DD-PBE0 + transition-state theory with r²SCAN prefactors gives H at an interstitial site in amorphous In-Ga oxide (In:Ga = 1:5 at. ratio) (per-site values, averaged) (remark: a learned potential made the glass; not checked against measurements; in r2SCAN it would probably ionise first at some sites) a log10(rate/s⁻¹) at T = 100 °C, metal-bound H hopping to another metal by the lowest-barrier path, charge -1 of 2.0. HSE06 ΔSCF on r²SCAN+rVV10 geometries gives a C atom (bonded to O and Co; C-O 1.16 Å, C-Co 1.73 Å) of intact adsorbed Co(CO)3(NO) on hydroxylated monoclinic HfO2(-111), with 2.3 terminal OH and 2.3 bridging OH per nm² (coverage 0.76 per nm²) (remark: its lab check passed, but had no case like this; a bond of the surface opens; less sure, as electrons probably drifted into a level that the hole pulls down) an EB(C 1s) (adsorbate-free surface E_vac = 0, calibrated to one experimental line) of 292.58 eV.